Calculated properties

Calculations on an O atom (neighbours Ga at 1.89 Å (which has 4 O), Zn at 1.97 Å (4 O), Zn at 2.06 Å (4 O), In at 2.15 Å (5 O)) in amorphous indium gallium zinc oxide with an atomic ratio of In:Ga:Zn = 1:2:1 (sample 2, generated by quenching, no defect introduced, smeared by 1 eV, energy axis anchored to the peak position measured for ZnO) with r2SCAN with half a core hole (remark: such values missed their lab check; a learned potential made the glass) yield a leading-edge position of the O K-edge XAS at σ_abs = 0.25 Mb of 532.31 eV, an absorption-weighted mean photon energy ⟨E⟩ at the O K edge from 528 to 548 eV of 538.82 eV, an E_peak (O K-edge XAS, peak 1 of 2) of 535.1 eV and an absorption peak position E_peak at the O K edge (peak 2 of 2) of 538.7 eV.

Calculations on an O atom (neighbours Ga at 1.88 Å (which has 5 O), Zn at 1.93 Å (4 O), In at 2.11 Å (6 O)) in amorphous indium gallium zinc oxide with an atomic ratio of In:Ga:Zn = 4:2:3 (sample 3, generated by quenching, no defect introduced, smeared by 1 eV, energy axis anchored to the peak position measured for ZnO) with LAK with a full core hole on r2SCAN geometries (remark: such values missed their lab check; a learned potential made the glass) yield a leading-edge position of the O K-edge XAS at σ_abs = 0.25 Mb of 531.43 eV, an absorption-weighted mean photon energy ⟨E⟩ at the O K edge from 528 to 548 eV of 538.72 eV, an E_peak (O K-edge XAS, peak 1 of 4) of 533.1 eV, an absorption peak position E_peak at the O K edge (peak 2 of 4) of 536.7 eV, an oxygen K-edge NEXAFS peak position (3rd peak out of 4) of 539.2 eV and a position of the 4th of 4 absorption peaks at the O K edge of 543.0 eV.

With r2SCAN with half a core hole, we obtain for an O atom (neighbours Zn at 1.82 Å (which has 4 O), Zn at 1.89 Å (4 O), Zn at 1.91 Å (4 O); 2.63 Å from the defect) at an O vacancy (charge +2; the missing O was bonded to 1 Ga and 2 Zn; nearest metals Zn at 1.9 Å, Ga at 2.4 Å, Zn at 2.5 Å, Ga at 2.8 Å and Zn at 3.6 Å) in amorphous indium gallium zinc oxide with an atomic ratio of In:Ga:Zn = 1:3:6 (spectral broadening 1 eV, measured ZnO peak used as the energy calibration standard) (remark: such values missed their lab check; a learned potential made the glass) a leading-edge position of the O K-edge XAS at σ_abs = 0.25 Mb of 531.02 eV, an absorption-weighted mean photon energy ⟨E⟩ at the O K edge from 528 to 548 eV of 539.28 eV, an E_peak (O K-edge XAS, peak 1 of 3) of 534.2 eV, an absorption peak position E_peak at the O K edge (peak 2 of 3) of 536.4 eV and an oxygen K-edge NEXAFS peak position (3rd peak out of 3) of 542.9 eV.

With LAK with a full core hole on r2SCAN geometries, we obtain for an O atom (neighbours Ga at 1.88 Å (which has 4 O), Ga at 2.02 Å (5 O), In at 2.17 Å (6 O)) in amorphous indium gallium zinc oxide with an atomic ratio of In:Ga:Zn = 1:3:2 (sample 3, generated by quenching, no defect introduced, smeared by 1 eV, energy axis anchored to the peak position measured for ZnO) (remark: such values missed their lab check; a learned potential made the glass) a leading-edge position of the O K-edge XAS at σ_abs = 0.25 Mb of 531.62 eV, an absorption-weighted mean photon energy ⟨E⟩ at the O K edge from 528 to 548 eV of 538.69 eV, an E_peak (O K-edge XAS, peak 1 of 2) of 533.1 eV and an absorption peak position E_peak at the O K edge (peak 2 of 2) of 541.7 eV.

With LAK with a full core hole on r2SCAN geometries, we obtain for an O atom (neighbours Ga at 1.86 Å (which has 4 O), Zn at 1.99 Å (4 O), Zn at 1.99 Å (4 O), In at 2.24 Å (6 O)) in amorphous indium gallium zinc oxide with an atomic ratio of In:Ga:Zn = 5:1:6 (sample 3, generated by quenching, no defect introduced, smeared by 1 eV, energy axis anchored to the peak position measured for ZnO) (remark: such values missed their lab check; a learned potential made the glass) a leading-edge position of the O K-edge XAS at σ_abs = 0.25 Mb of 532.08 eV, an absorption-weighted mean photon energy ⟨E⟩ at the O K edge from 528 to 548 eV of 538.79 eV, an E_peak (O K-edge XAS, peak 1 of 3) of 533.6 eV, an absorption peak position E_peak at the O K edge (peak 2 of 3) of 537.3 eV and an oxygen K-edge NEXAFS peak position (3rd peak out of 3) of 544.1 eV.

With r2SCAN with half a core hole, we obtain for an O atom (neighbours Ga at 1.90 Å (which has 4 O), Ga at 1.93 Å (5 O), Ga at 1.93 Å (4 O)) in amorphous Ga₂O₃ (a-Ga₂O₃) (sample 2, generated by quenching, no defect introduced, smeared by 1 eV, energy axis anchored to the peak position measured for ZnO) (remark: such values missed their lab check; a learned potential made the glass) a leading-edge position of the O K-edge XAS at σ_abs = 0.25 Mb of 532.87 eV, an absorption-weighted mean photon energy ⟨E⟩ at the O K edge from 528 to 548 eV of 538.86 eV, an E_peak (O K-edge XAS, peak 1 of 4) of 534.6 eV, an absorption peak position E_peak at the O K edge (peak 2 of 4) of 536.8 eV, an oxygen K-edge NEXAFS peak position (3rd peak out of 4) of 539.3 eV and a position of the 4th of 4 absorption peaks at the O K edge of 546.1 eV.

Calculations on an O atom (neighbours Zn at 1.96 Å (which has 4 O), In at 2.18 Å (6 O), In at 2.26 Å (6 O), In at 2.38 Å (6 O); 3.27 Å from the defect) at an O vacancy (charge 0; the missing O was bonded to 1 In and 3 Zn; nearest metals Zn at 1.8 Å, Zn at 1.8 Å, Zn at 1.8 Å, In at 2.2 Å and Zn at 3.1 Å) in amorphous In-Zn oxide (In:Zn = 1:3) (1 eV broadening, energy scale calibrated to ZnO's measured peak) with LAK with a full core hole on r2SCAN geometries (remark: such values missed their lab check; a learned potential made the glass; includes a lasting rearrangement of the glass) yield a leading-edge position of the O K-edge XAS at σ_abs = 0.25 Mb of 531.02 eV, an absorption-weighted mean photon energy ⟨E⟩ at the O K edge from 528 to 548 eV of 538.14 eV, an E_peak (O K-edge XAS, peak 1 of 2) of 532.4 eV and an absorption peak position E_peak at the O K edge (peak 2 of 2) of 537.8 eV.

Calculations on an O atom (neighbours Ga at 1.85 Å (which has 4 O), Ga at 1.94 Å (4 O), Zn at 1.96 Å (4 O)) in amorphous InGaZnO4 (defect-free, quenched sample 5, 1 eV broadening, energy scale calibrated to ZnO's measured peak) with r2SCAN with a full core hole (remark: such values missed their lab check; a learned potential made the glass) yield a leading-edge position of the O K-edge XAS at σ_abs = 0.25 Mb of 532.24 eV, an absorption-weighted mean photon energy ⟨E⟩ at the O K edge from 528 to 548 eV of 538.80 eV, an E_peak (O K-edge XAS, peak 1 of 3) of 535.2 eV, an absorption peak position E_peak at the O K edge (peak 2 of 3) of 538.1 eV and an oxygen K-edge NEXAFS peak position (3rd peak out of 3) of 545.8 eV.